orthorhombic YFe<sub>2</sub>In (space group Pmma) / DFT (r2SCAN) (remark: metallic, and in good metals electrons carry most of the heat) / bulk/shear modulus ratio: 1.80 / longitudinal sound velocity v<sub>L</sub>: 4.60 km/s / transverse sound velocity: 2.60 km/s / mean sound speed: 2.89 km/s / Debye characteristic temperature: 324 K / lower limit of lattice thermal conductivity: 0.77 W/m·K
rhombohedral MgHgSeS (space group R3m) / r²SCAN+rVV10 / bulk/shear modulus ratio: 3.59 / longitudinal sound velocity v<sub>L</sub>: 3.73 km/s / transverse sound velocity: 1.68 km/s / mean sound speed: 1.89 km/s / Debye characteristic temperature: 191 K / lower limit of lattice thermal conductivity: 0.45 W/m·K
tetragonal Ni<sub>4</sub>Zn<sub>3</sub>Al (space group P4/mmm) / DFT (r2SCAN) (remark: metallic, and in good metals electrons carry most of the heat) / bulk/shear modulus ratio: 2.68 / longitudinal sound velocity v<sub>L</sub>: 5.59 km/s / transverse sound velocity: 2.79 km/s / mean sound speed: 3.13 km/s / Debye characteristic temperature: 412 K / lower limit of lattice thermal conductivity: 1.2 W/m·K
CsCu3O2 (space group P-3m1) / DFT (r2SCAN) / bulk/shear modulus ratio: 2.12 / longitudinal sound velocity v<sub>L</sub>: 2.71 km/s / transverse sound velocity: 1.46 km/s / mean sound speed: 1.63 km/s / Debye characteristic temperature: 176 K / lower limit of lattice thermal conductivity: 0.41 W/m·K
monoclinic CuC<sub>2</sub>N<sub>8</sub>·H<sub>2</sub>O (space group C2/c) / DFT (r2SCAN) / bulk/shear modulus ratio: 2.55 / longitudinal sound velocity v<sub>L</sub>: 5.67 km/s / transverse sound velocity: 2.88 km/s / mean sound speed: 3.23 km/s / Debye characteristic temperature: 440 K / lower limit of lattice thermal conductivity: 1.3 W/m·K
orthorhombic Fe<sub>2</sub>Al (space group Pnma) / DFT (r2SCAN) (remark: metallic, and in good metals electrons carry most of the heat) / bulk/shear modulus ratio: 2.03 / longitudinal sound velocity v<sub>L</sub>: 6.19 km/s / transverse sound velocity: 3.37 km/s / mean sound speed: 3.76 km/s / Debye characteristic temperature: 484 K / lower limit of lattice thermal conductivity: 1.3 W/m·K
Hg6SnP4Cl6 (space group P213) / DFT (r2SCAN) / bulk/shear modulus ratio: 2.48 / longitudinal sound velocity v<sub>L</sub>: 3.32 km/s / transverse sound velocity: 1.70 km/s / mean sound speed: 1.90 km/s / Debye characteristic temperature: 193 K / lower limit of lattice thermal conductivity: 0.43 W/m·K
Y2Pd2Pb (space group P4/mbm) / DFT (r2SCAN) (remark: metallic, and in good metals electrons carry most of the heat) / bulk/shear modulus ratio: 2.90 / longitudinal sound velocity v<sub>L</sub>: 3.85 km/s / transverse sound velocity: 1.87 km/s / mean sound speed: 2.10 km/s / Debye characteristic temperature: 222 K / lower limit of lattice thermal conductivity: 0.53 W/m·K